crystal	symmetry	case	experimental value	theory	remark	calculated electronic band gap [eV]
Zn2HfSnO6	R3	-	-	HSE06	-	4.26
MoSnO4	P213	-	-	HSE06	-	4.30
CoAsS	Pmn21	-	CoAsS (cobaltite, Pca21): band gap = 0.5 eV	HSE12s	-	1.12
CaZnCN	P4/nmm	-	-	HISS	-	0.00
ordered PtS0.75Se1.25	P3m1	ε_biax = +1% in the (0001) plane	-	rMGGAC	-	0.16
Y6InGa2P3	C2/m	-	-	LDA	-	0.00
MnBi2O6	P-31m	-	-	HISS	not the ground state; doubtful	1.55
SiSeH2	Cm	-	-	DSH	-	3.10
ZrAuZn4	P6/mmm	-0.8% biaxial strain in the (11-20) plane	-	mBEEF	-	0.00
La2Co2AlSi	P4mm	-	-	HSE06	-	0.00
SrAl4O7	C2/c	-	SrAl4O7 (C2/c): optical gap = 5.11 eV (powder, doped with 15% Dy3+, combustion synthesis, UV absorption)	vdW-DF2	-	3.93
HfSiO4	P-421m	-	HfSiO4 (amorphous): band gap = 6.0 eV	HSE06	-	4.82
ordered Ta1.5Nb0.5Mo	P4/mmm	-	-	HISS+SOC	-	0.00
HfSc2Ru3	P4/mmm	-	-	HISS	-	0.00
Ca2Cd2AsS2Cl	Imm2	-	-	r²SCAN	-	0.87
Y2CN2O2	P63/mmc	-	-	revPBE0	-	6.10
CdO	R3m	-	CdO (Fm-3m): optical gap = 2.2 eV	B3LYP+SOC	-	1.35
BaMgCu2	C2/m	-	-	r²SCAN	-	0.00
ordered In0.5Ga0.5P0.5Sb0.5	Pmm2	uniaxial strain ε = +3% along [100]	-	HSE06	-	0.63
YAuSTe	R-3m	-	-	LDA	-	0.95
Cs3KPt2H4	P-4m2	on the lattice of KRb3Pt2H4	-	HSE06	-	2.48
TiPt3	I4/mmm	-	-	rev-vdW-DF2	-	0.00
ZrNb2Pd3Zn6	Imm2	-	-	PBEsol	-	0.00
Cu2CoSiSe4	I-42m	-	-	HSE06	doubtful	1.62